Computed values

Ba2SrReO6 (space group C2/m, No. 12), point defect Cu_i^{0}, 30-atom cell by r²SCAN (remark: doubtful: a missing or small moment may come from starting with too little spin, or none) → spin polarization near the Fermi level 27.32 %
Sr2FeNiO6 (space group Fm-3m, No. 225), point defect Vac_Ni^{0}, 40-atom cell by HSE06 (remark: doubtful) → spin polarization near the Fermi level -28.83 %
PdAl2 (space group Fm-3m, No. 225), point defect Mn_Al, 1 in 32 by r²SCAN → spin polarization near the Fermi level -0.79 %, total spin magnetic moment of the cell 4.225 Bohr magnetons, largest atomic spin magnetic moment 4.193 Bohr magnetons
DyNiSi2 (0 0 1) (space group Cmcm, No. 63), 3.9 Å film by PBEsol (remark: not the ground state) → spin polarization near the Fermi level -61.72 %, largest atomic spin magnetic moment 4.670 Bohr magnetons
CsFeF3 (space group Pm-3m, No. 221), point defect H_i^{0}, 35-atom cell by r²SCAN → spin polarization near the Fermi level -100 %, total spin magnetic moment of the cell 29 Bohr magnetons, largest atomic spin magnetic moment 3.590 Bohr magnetons
VSnS4 (1 1 0) (space group Imma, No. 74), 7.4 Å film by LDA (remark: doubtful) → spin polarization near the Fermi level 52.18 %
Fe2IrAl3 (1 1 0) (space group P4/mmm, No. 123), 4.1 Å film by PBEsol → spin polarization near the Fermi level -36.72 %, largest atomic spin magnetic moment 2.198 Bohr magnetons
VPd3Au12 (space group P4/mmm), neutral Pd-on-Au antisite (site 2 of 5), 32-atom cell by r2SCAN+D3(BJ) → spin polarization near the Fermi level 21.54 %, total spin magnetic moment of the cell 5.663 Bohr magnetons, largest atomic spin magnetic moment 2.607 Bohr magnetons
VCr8 (1 0 0) (space group I4/mmm, No. 139), 4.2 Å film by r²SCAN (remark: doubtful) → spin polarization near the Fermi level -18.54 %, largest atomic spin magnetic moment 3.599 Bohr magnetons
Sc5TiIn6 (0 0 1) (space group Immm, No. 71), 19.9 Å film by r²SCAN (remark: doubtful) → spin polarization near the Fermi level 30.74 %
ScCo2 (10-10) (space group P6_3/mmc, No. 194), 4.1 Å film by HSE03 → spin polarization near the Fermi level 24.30 %, largest atomic spin magnetic moment 1.973 Bohr magnetons
Sc12CuIn3 (space group P4/mmm, No. 123), point defect Cd_In (site 1 of 2), 1 in 6 by r²SCAN (remark: doubtful: the average over energy may be far from the value at the Fermi level itself, and can even change the other way) → spin polarization near the Fermi level 42.62 %
NdCoSb2 (space group P4/nmm, No. 129) by PBEsol (remark: doubtful: the cells may be in different spin or electronic states, so their differences needn't come from the stated change) → spin polarization near the Fermi level 70.82 %
DyAgPb (space group P6_3mc, No. 186) by PBEsol → spin polarization near the Fermi level -89.61 %, largest atomic spin magnetic moment 4.676 Bohr magnetons
Co2NiAl4 (space group R3m), (11-20) surface, 4.1 Å film by AM05 (remark: doubtful) → spin polarization near the Fermi level -33.30 %
DyAgCu4 (space group F-43m), In substituting for Ag, 1 in 4 by PBEsol → spin polarization near the Fermi level -61.97 %, total spin magnetic moment of the cell 19.54 Bohr magnetons, largest atomic spin magnetic moment 4.755 Bohr magnetons